## C-type scandium oxide, N interstitial
hybrid DFT (HSE06) results
remark: a lower state may be missing; a charge may not be stable; the host's gap may be too narrow; this method missed its lab check
transition level above valence band (+2/+1): 2.08 eV
transition level below conduction band (+2/+1): 3.63 eV
transition level above valence band (+1/0): 2.21 eV
transition level below conduction band (+1/0): 3.50 eV

## wurtzite gallium nitride (#186), Ga-site Si adjacent to the H interstitial, net spin 1 μB at charge +1 and 0 μB at charge 0
DD-r2SCAN results
remark: one charge is never the lowest (negative U); the pair isn't bound at some charges
transition level above valence band (+1/0): 1.55 eV
transition level below conduction band (+1/0): 2.14 eV

## CuAu-ordered Ga₀.₅Al₀.₅As (#115), Al-site Nb, an ordered alloy
r2SCAN with HSE06 band edges results
remark: less sure for a partly filled d or f shell; a charge may not be stable
transition level above valence band (+2/+1): 0.12 eV
transition level below conduction band (+2/+1): 1.73 eV

## sphalerite (zinc sulfide), Zn-site Ti, net spin 1 μB at charge +1 and 2 μB at charge 0
hybrid DFT (HSE06) results
transition level above valence band (+1/0): 1.88 eV
transition level below conduction band (+1/0): 1.50 eV

## extra Ni atom in organosilicate glass (SiCOH) with one methyl group to three Si, mean over cells' lowest sites
DFT (r2SCAN) results
remark: not checked against measurements; the glass is a bond-switching model
transition level above valence band (+2/+1): 1.21 eV
transition level above valence band (+1/0): 3.44 eV
transition level above valence band (0/-1): 5.14 eV

## monoclinic zirconia, O-site Cl adjacent to Zr-site Ta, in its lowest form at each charge
DD-r2SCAN results
remark: not checked against measurements
transition level above valence band (+1/0): 4.93 eV
pressure coefficient of the transition level's height above the valence band (+1/0): 18 meV/GPa
pressure coefficient of the transition level's depth below the conduction band (+1/0): -16 meV/GPa

## 4H-silicon carbide (#186), C-site P adjacent to Si-site Ti, on the quasi-cubic site of C and the quasi-cubic site of Si, net spin 0 μB at charge +1 and 1 μB at charge 0
HISS results
remark: this method missed its lab check
transition level above valence band (+1/0): 2.46 eV
transition level below conduction band (+1/0): 1.22 eV

## amorphous Si₄O₅N₂ with one added Ir atom, mean over cells' lowest sites
DD-PBE0 on r2SCAN geometries results
remark: not checked against measurements; a learned potential made the glass
transition level above valence band (+3/+2): 0.83 eV
transition level above valence band (+2/+1): 1.75 eV
transition level above valence band (+1/0): 2.92 eV
transition level above valence band (0/-1): 4.59 eV

## ordered In₀.₂₅Al₀.₇₅P (#215), Si interstitial, an ordered alloy
G₀W₀@r2SCAN + r2SCAN relaxation energies results
remark: a lower state may be missing; the guest may have taken a host atom's site; an unsure finite-size correction; the host's gap may be too narrow; not converged with the cell's size; not checked against measurements
transition level above valence band (+4/+2): 0.70 eV

## orthorhombic antimony selenide (#62), W interstitial
r2SCAN+rVV10 with HSE06 band edges results
remark: a lower state may be missing; spin-orbit coupling matters here, and is left out; less sure for a partly filled d or f shell; a charge may not be stable
transition level above valence band (+5/+4): 0.54 eV
transition level below conduction band (+5/+4): 0.87 eV
transition level above valence band (+4/+3): 0.62 eV
transition level below conduction band (+4/+3): 0.79 eV
transition level above valence band (-1/-3): 1.15 eV
transition level below conduction band (-1/-3): 0.26 eV

## luzonite-type Ga₀.₇₅Al₀.₂₅As, Mo interstitial, an ordered alloy
hybrid DFT (HSE06) results
remark: a lower state may be missing; less sure for a partly filled d or f shell; this method missed its lab check
transition level above valence band (+2/+1): 0.40 eV
transition level below conduction band (+2/+1): 1.28 eV
transition level above valence band (+1/0): 0.88 eV
transition level below conduction band (+1/0): 0.79 eV

## ordered Hf₀.₅Zr₀.₅O₂ (#7), Hf vacancy, net spin 1 μB at charge -1 and 0 μB at charge -2
hybrid DFT (HSE06) results
transition level above valence band (-1/-2): 1.90 eV
transition level below conduction band (-1/-2): 3.72 eV

## alpha-alumina, Al-site Ca adjacent to Al-site Ge, in its lowest form at each charge
DFT (r2SCAN) results
remark: one charge would lose its carrier to a band; not checked against measurements
transition level above valence band (+2/+1): -0.21 eV
pressure coefficient of the transition level's height above the valence band (+2/+1): -9 meV/GPa
pressure coefficient of the transition level's depth below the conduction band (+2/+1): 58 meV/GPa

## dysprosium oxide (#206), Dy-site Pd, on the 8a site with 6 O neighbours at a mean 2.28 Å
hybrid DFT (HSE06) results
remark: less sure for a partly filled d or f shell; a charge may not be stable; the carriers may be the host's own; the host's gap may be too narrow
transition level above valence band (+3/+1): 0.01 eV
transition level below conduction band (+3/+1): 5.46 eV

## wurtzite ZnO (P63mc), F on O's site next to interstitial H, net spin 1 μB at charge +1 and 0 μB at charge 0
DFT (r2SCAN) results
remark: one charge is never the lowest (negative U); the pair isn't bound at some charges; this method missed its lab check
transition level above valence band (+1/0): 0.35 eV
transition level below conduction band (+1/0): 0.91 eV

## ferroelectric lithium tantalate, Li-site Cd
HSE06 + a hydrogenic model with r2SCAN's band mass results
remark: not converged with the cell's size; the host's gap is unsure; this method missed its lab check
transition level above valence band (+1/0): 5.41 eV
transition level below conduction band (+1/0): 0.02 eV